La₃Zn₄Ga₄ (space group Immm, no. 71); r²SCAN; C11: 106 GPa; C12: 40.4 GPa; C13: 54.1 GPa; C22: 144 GPa; C23: 43.9 GPa; C33: 128 GPa
SmRhSn (space group P-62m); r²SCAN; C11: 157 GPa; C12: 76.3 GPa; C13: 106 GPa; C33: 119 GPa; C44: 50.5 GPa
Sc₅NiAu₄ (space group P4/mmm, no. 123); r²SCAN; C11: 158 GPa; C12: 91.8 GPa; C13: 97.3 GPa; C33: 157 GPa; C44: 48.3 GPa; C66: 49.3 GPa
MgCdSe₂ (space group Cm, no. 8); r²SCAN+rVV10; C46: -0.4 GPa
NbCu₂Zn₃ (space group P4/mmm, no. 123); r²SCAN; C11: 201 GPa; C12: 113 GPa; C13: 125 GPa; C33: 168 GPa; C44: 110 GPa; C66: 68.8 GPa
ScFe₄B₂ (space group Cmmm, no. 65); r²SCAN; C11: 265 GPa; C12: 78.1 GPa; C13: 185 GPa; C22: 375 GPa; C23: 78.4 GPa; C33: 198 GPa
Ba₂Y₃S₆ (space group C2/m, no. 12); r²SCAN+rVV10; C44: 40.3 GPa; C55: 40.7 GPa; C66: 35.0 GPa; C15: -15.5 GPa; C25: 15.4 GPa; C35: 0.0 GPa
Cu₄AuSn (space group F4̄3m, no. 216); r²SCAN; C11: 167 GPa; C12: 114 GPa; C44: 38.5 GPa
WCoP (space group Pnma, no. 62); r²SCAN; C44: 127 GPa; C55: 141 GPa; C66: 158 GPa
Tb3Zn11 (space group Immm); r²SCAN; C44: 56.7 GPa; C55: 38.8 GPa; C66: 56.9 GPa
Tb₃NS₃ (space group Pnma, no. 62); r²SCAN; C44: 48.6 GPa; C55: 43.1 GPa; C66: 26.1 GPa
Na₃WN₃ (space group Cc, no. 9); r²SCAN; C46: 5.1 GPa